DFT results

Task: estimate the HSE06 result for L10-ordered FeAu (remark: doubtful: it includes the strain energy of another functional's geometry).
Answer: E_f -0.05 eV atom⁻¹

Q: What does PBEsol give for rhombohedral CsRbBr₂I₄ [R3̄m]?
A: The harmonic mean of the directional hole effective masses is 1.576 m₀, the shear modulus (VRH average) is 3.64 GPa, the Young's modulus E in the Hill approximation is 9.61 GPa, the elastic stiffness coefficient c11 is 16.71 GPa and the elastic stiffness coefficient c12 is 7.93 GPa.

Task: estimate the PBEsol result for orthorhombic FePdB₂ [Imma] (magnetic moments reversed on every other (110) plane).
Answer: density 8.576 g/cc and mean nearest-neighbour distance 1.987 Å

Q: What does SCAN give for tetragonal AuAlTeSe [P4mm]?
A: The near-Fermi-level density of states (DOS, window half-width ≈ 0.2 eV) is 0.225 states/eV per atom.

Task: estimate the DD-r2SCANH result for tetragonal Al₂SnTe [I4̄2d] (constrained to the Al₂SnSe lattice).
Answer: theoretical smallest valence-to-conduction band gap at the same k-point 1.610 eV

Task: estimate the r2SCAN result for monoclinic MgZn₃W₄Se₁₆ [C2].
Answer: E_f -0.37 eV atom⁻¹

Q: What does optB86b-vdW give for orthorhombic Al₂Ge₃ [Fmmm]?
A: The average volume per atom is 18.2 Å3/atom.

Q: What does PET-OMAD-S (machine-learned potential) give for orthorhombic Nb₃WCN₂ [Imm2]?
A: The shear modulus (VRH average) is 145.6 GPa, the Young's modulus E in the Hill approximation is 373.7 GPa, the Poisson's ratio (Hill) is 0.284, the longitudinal wave velocity of the polycrystalline aggregate is 6.849 km/s, the transverse wave speed cT in a polycrystalline solid is 3.764 km/s and the Debye temperature from elastic wave velocities is 551.8 K.

Q: What does rev-vdW-DF2 give for monoclinic LuAlCl₆ [C2]?
A: The E_f is -2.04 eV atom⁻¹.

Task: estimate the r2SCAN result for trigonal Eu₂SiN₂O₂ [P3̄m1].
Answer: total magnetic moment per atom 1.71 μ_B/atom

Task: estimate the MACE-MPA-0 (machine-learned potential) result for rhombohedral MgZn₄SSe₄ [R3m].
Answer: elastic stiffness coefficient c44 20.30 GPa, Poisson's ratio (Hill) 0.308, longitudinal wave velocity of the polycrystalline aggregate 4.464 km/s, transverse wave speed cT in a polycrystalline solid 2.353 km/s and Debye temperature from elastic wave velocities 272.7 K

Q: What does r2SCAN give for cubic TaMn₄Au [F4̄3m] (remark: doubtful)?
A: The B0 is 122 GPa.

Task: estimate the rev-vdW-DF2 result for rhombohedral Ag₂TeBr₆ [R3̄].
Answer: theoretical smallest valence-to-conduction band gap at the same k-point 1.826 eV

Task: estimate the r2SCAN result for MgHfTiAg [P4mm].
Answer: density 7.738 g/cc, mean nearest-neighbour distance 2.883 Å, lattice parameter a 3.085 Å, cell parameter along the c axis 8.082 Å and average nearest-neighbor distance at the 12-coordinate Ti site 3.045 Å

Q: What does r2SCAN give for rhombohedral CuGeNS [R3m]?
A: The reflectance (589 nm) is 43.39 %, the extinction coefficient at 589 nm is 2.169 and the refractive index n (λ = 193 nm) is 1.638.

Q: What does PBEsol give for orthorhombic Mn₄CoGe [Cmmm] (remark: doubtful)?
A: The E_f is -0.08 eV atom⁻¹.